Calculated properties

Formula, Space group, Functional, Result
Tl2PaBr4Cl2, #12, r2SCAN+rVV10, mean Bader basin volume V_Bader of Tl 33.0 Å3; mean Bader basin volume V_Bader of Pa 19.9 Å3; mean Bader basin volume V_Bader of Br 36.3 Å3; mean Bader basin volume V_Bader of Cl 31.6 Å3
La2NiRh3Sb4, P-4m2, r2SCAN meta-GGA, mean Bader basin volume V_Bader of La 22.5 Å3; mean Bader basin volume V_Bader of Ni 15.8 Å3; mean Bader basin volume V_Bader of Rh 21.0 Å3; mean Bader basin volume V_Bader of Sb 22.9 Å3
LaNb2Al4, I4/mmm, r2SCAN meta-GGA, mean Bader basin volume V_Bader of La 21.7 Å3; mean Bader basin volume V_Bader of Nb 19.8 Å3; mean Bader basin volume V_Bader of Al 18.6 Å3
Hf3CoIrCuAl3, #174, r2SCAN meta-GGA, mean Bader basin volume V_Bader of Hf 13.9 Å3; mean Bader basin volume V_Bader of Co 19.7 Å3; mean Bader basin volume V_Bader of Ir 28.4 Å3; mean Bader basin volume V_Bader of Cu 23.5 Å3; mean Bader basin volume V_Bader of Al 10.6 Å3
GdBiO2Br2, P4mm, r2SCAN+rVV10, mean Bader basin volume V_Bader of Gd 15.6 Å3; mean Bader basin volume V_Bader of Bi 18.6 Å3; mean Bader basin volume V_Bader of O 12.1 Å3; mean Bader basin volume V_Bader of Br 32.0 Å3
C10H14B2Cl4N2O4Pt, #2, r2SCAN+rVV10, mean Bader basin volume V_Bader of Cl 29.3 Å3
HfTaCo, #69, r2SCAN meta-GGA, mean Bader basin volume V_Bader of Hf 15.1 Å3; mean Bader basin volume V_Bader of Ta 18.0 Å3; mean Bader basin volume V_Bader of Co 15.8 Å3
CoPO4, #20, r2SCAN+U, mean Bader basin volume V_Bader of Co 9.9 Å3; mean Bader basin volume V_Bader of P 2.8 Å3; mean Bader basin volume V_Bader of O 18.2 Å3
Sr3(BO3)2, C2/m, r2SCAN meta-GGA, mean Bader basin volume V_Bader of Sr 16.6 Å3; mean Bader basin volume V_Bader of B 1.6 Å3; mean Bader basin volume V_Bader of O 15.6 Å3
Ag4Ga5Al, P2/m, r2SCAN meta-GGA, mean Bader basin volume V_Bader of Ag 18.2 Å3; mean Bader basin volume V_Bader of Ga 17.1 Å3; mean Bader basin volume V_Bader of Al 13.5 Å3
Sr3AgAl4, #59, r2SCAN meta-GGA, mean Bader basin volume V_Bader of Sr 22.8 Å3; mean Bader basin volume V_Bader of Ag 32.4 Å3; mean Bader basin volume V_Bader of Al 32.3 Å3
Ni7SiAs2P2, I4/mmm, r2SCAN meta-GGA, mean Bader basin volume V_Bader of Ni 11.0 Å3; mean Bader basin volume V_Bader of Si 10.8 Å3; mean Bader basin volume V_Bader of As 18.4 Å3; mean Bader basin volume V_Bader of P 17.1 Å3
C6H16Br4Cu2N2, #14, r2SCAN+rVV10, mean Bader basin volume V_Bader of N 10.0 Å3; mean Bader basin volume V_Bader of H 5.3 Å3; mean Bader basin volume V_Bader of Cu 15.3 Å3; mean Bader basin volume V_Bader of C 8.1 Å3; mean Bader basin volume V_Bader of Br 34.7 Å3
K2SnGeCl6, R3, r2SCAN+rVV10, mean Bader basin volume V_Bader of K 22.2 Å3; mean Bader basin volume V_Bader of Sn 23.9 Å3; mean Bader basin volume V_Bader of Ge 18.1 Å3; mean Bader basin volume V_Bader of Cl 35.7 Å3
La2WTe6O18, #158, r2SCAN+rVV10, mean Bader basin volume V_Bader of La 17.3 Å3; mean Bader basin volume V_Bader of W 10.4 Å3; mean Bader basin volume V_Bader of Te 17.6 Å3; mean Bader basin volume V_Bader of O 14.0 Å3
PtCuAu6, #123, r2SCAN meta-GGA, mean Bader basin volume V_Bader of Pt 17.3 Å3; mean Bader basin volume V_Bader of Cu 11.5 Å3; mean Bader basin volume V_Bader of Au 17.3 Å3
Ce6Mg23As, Fm-3m, r2SCAN meta-GGA, mean Bader basin volume V_Bader of Ce 28.4 Å3; mean Bader basin volume V_Bader of Mg 24.7 Å3; mean Bader basin volume V_Bader of As 33.2 Å3
Ba2SrMg2, Cmmm, r2SCAN meta-GGA, mean Bader basin volume V_Bader of Ba 47.9 Å3; mean Bader basin volume V_Bader of Sr 25.8 Å3; mean Bader basin volume V_Bader of Mg 52.0 Å3
Rb2SrV4O12, #125, r2SCAN meta-GGA, mean Bader basin volume V_Bader of Rb 25.8 Å3; mean Bader basin volume V_Bader of Sr 16.9 Å3; mean Bader basin volume V_Bader of V 7.8 Å3; mean Bader basin volume V_Bader of O 18.0 Å3
Ti3VMo, #12, r2SCAN meta-GGA, mean Bader basin volume V_Bader of Ti 12.9 Å3; mean Bader basin volume V_Bader of V 17.0 Å3; mean Bader basin volume V_Bader of Mo 24.8 Å3
CaCu2Ga5, #71, r2SCAN meta-GGA, mean Bader basin volume V_Bader of Ca 14.4 Å3; mean Bader basin volume V_Bader of Cu 16.1 Å3; mean Bader basin volume V_Bader of Ga 17.9 Å3
LaIrGa, #189, r2SCAN meta-GGA, mean Bader basin volume V_Bader of La 20.4 Å3; mean Bader basin volume V_Bader of Ir 25.6 Å3; mean Bader basin volume V_Bader of Ga 16.6 Å3
Mn3Sb2, #166, r2SCAN meta-GGA, mean Bader basin volume V_Bader of Mn 13.5 Å3; mean Bader basin volume V_Bader of Sb 28.5 Å3
KScCu2P2, #164, r2SCAN meta-GGA, mean Bader basin volume V_Bader of K 20.9 Å3; mean Bader basin volume V_Bader of Sc 10.5 Å3; mean Bader basin volume V_Bader of Cu 15.8 Å3; mean Bader basin volume V_Bader of P 24.9 Å3